crystal & symmetry & system & theory & remark & result \\
\hline
Cu1 Zn2 & P4/nmm & biaxially strained by -1.2% in the (001) plane & PET-OMat-S (machine-learned potential) & - & elastic strain energy 0.318 meV/atom; ⟨σ$_{∥}$⟩ (tension positive) -0.209 GPa \\
Ir1 Mn3 & Pm$\bar{3}$m & - & r²SCAN+SOC & doubtful: the cells may be in different spin or electronic states, so their differences needn't come from the stated change & net magnetization 1.0 μB/atom \\
TiAuAl & P63/mmc & - & PBEsol & - & ΔH$_{f}$ -0.5 eV/atom \\
Ge1 Si2 & I$\bar{4}$m2 & biaxially strained by -2% in the (001) plane & M11 & - & calculated bandgap 4.6 eV \\
Ba1 Se2 Te1 & P4mm & +2% biaxial strain parallel to (001), zero out-of-plane strain & WC & doubtful: the k-points may have missed a band edge, or a crossing of bands & electronic density of states near the Fermi level (within about 0.2 eV) 0.102 states/eV per atom \\
RhNiHg2 & P4/mmm & - & PBEsol & without LO-TO splitting & highest phonon wavenumber at q = 0 (without LO–TO splitting) 204 cm-1 \\
Al2 In2 N3 Sb1 & Pm & +3% biaxial strain parallel to (100), zero out-of-plane strain & r2SCAN & - & lowest q = 0 optical phonon frequency ν$_{opt}$ (minus sign if imaginary) 64.99 cm-1 \\
Sr4MgSe5 & R-3m & - & HSE12 & - & calculated smallest valence-to-conduction band gap at the same k-point 3.601 eV \\
Al1 Co2 Fe1 & P4/mmm & - & PBEsol & - & lowest q = 0 optical phonon frequency ν$_{opt}$ (minus sign if imaginary) 162.4 cm-1 \\
NiIr7 & Fm-3m & - & HSE06 & - & lowest q = 0 optical phonon frequency ν$_{opt}$ (minus sign if imaginary) 97.21 cm-1 \\
As2 S1 Sc3 & Immm & biaxially strained by -2% in the (100) plane & PBEsol & - & mean atomic volume 18 Å3/atom \\
Ba2 La2 O5 & C2/m & - & DD-r²SCANH & - & calculated smallest valence-to-conduction band gap at the same k-point 5.166 eV \\
Hg2 Li1 S2 Se2 Tl1 & C2 & - & r2SCAN & - & mass density 6.517 g/cm³; average distance from each atom to its closest neighbor 2.511 Å; lattice parameter a 13.32 Å; lattice parameter b 5.975 Å; lattice constant c 5.972 Å; β (conventional cell) 116.5 ° \\
Be1 Br4 Cu2 & I$\bar{4}$2m & - & PBEsol & - & electron band mass 0.25 mₑ \\
AlP & P42/mnm & -3% biaxial strain in the (100) plane & PBEsol & - & elastic strain energy 10.91 meV/atom; ⟨σ$_{∥}$⟩ (tension positive) -2.623 GPa \\
B6 Sc2 Ti1 & P6/mmm & - & r2SCAN & - & ΔH$_{f}$ -1.0 eV/atom \\
Ge1 Mo2 Si7 W2 & P4mm & - & r²SCAN+SOC & - & ΔH$_{f}$ -0.3 eV/atom \\
BaAl$_{2}$S$_{4}$ (barium aluminum sulfide) & I422 & - & r2SCAN & - & electron band mass 0.64 mₑ \\
Ag2 B2 S1 Se1 Te2 & C2 & - & PBEsol & - & lowest q = 0 optical phonon frequency ν$_{opt}$ (minus sign if imaginary) 27.82 cm-1 \\
Al1 Ca4 Ga3 O10 & Fmm2 & - & r2SCAN & - & calculated smallest valence-to-conduction band gap at the same k-point 3.382 eV \\
Al1 Mg2 Na1 Se4 & I$\bar{4}$2m & - & r2SCAN & - & ΔH$_{f}$ -1.3 eV/atom \\
ZnPbO3 & R-3 & - & r²SCAN+rVV10 & - & mean atomic volume 12 Å3/atom \\
Na2LiInBr6 & R3 & - & PBEsol & - & elastic stiffness constant C$_{44}$ 4.79 GPa; ν$_{H}$ 0.262; v$_{L}$ (polycrystal) 2.426 km/s; aggregate shear-wave velocity V$_{S}$ 1.378 km/s; Debye characteristic temperature from elastic data 147.8 K \\
Ga2 S1 Se1 & P1 & - & MS0 & doubtful: it includes the strain energy of another functional's geometry & excess enthalpy over a mechanical mixture of R$\bar{3}$m GaS and R$\bar{3}$m GaSe 3.678 meV/atom \\